First-principles data

| formula | symmetry | theory | energy difference ΔE with respect to the I-42d phase [meV/atom] |
|---|---|---|---|
| 1T-germanium disulfide | - | r2SCAN+rVV10 | 114.4 |
| CuAlSe<sub>2</sub> (copper aluminum diselenide) | P4<sub>2</sub>/m, tetragonal | rVV10 | 124.5 |